Calculated properties

We ran r2SCAN+D3(BJ) on Cu2F6Rh in No. 148 (remark: without LO-TO splitting) and found that its highest-frequency Γ mode without LO–TO splitting is 504 cm⁻¹. When Co9Fe2Pd in No. 156 ([0001] axis strained by +2%, remaining dimensions unchanged) is calculated with DFT (PBEsol), the net spin moment is 1.67 μB per atom. We ran vdW-DF3-opt1 on C in No. 166 (uniaxially strained by -0.5% along [0001]) and found that its E_strained − E_unstrained is 0.109 meV atom⁻¹ and its uniaxial stress (+ tensile, − compressive) is -0.205 GPa. When FGaSe in No. 12 is calculated with rev-vdW-DF2, the volume per atom is 19.4 Å^3/atom. When Ir2Mg4SrY in No. 38 is calculated with MACE-MPA-0 (machine-learned potential) (remark: without LO-TO splitting), the highest-frequency Γ mode without LO–TO splitting is 277 cm⁻¹. When Hg2Mg4Pd in No. 166 is calculated with DFT (r2SCAN), the formation energy is -0.36 eV atom⁻¹. We ran SevenNet-l3i5+D3(BJ) (machine-learned potential) on antifluorite GeMg2 in No. 225 (biaxial ε∥ = +2%, (111) plane) and found that its volume per atom is 21.6 Å^3/atom. We ran r2SCAN+D3(BJ) on Br6Li2Pd in No. 148 and found that its B0 is 18 GPa.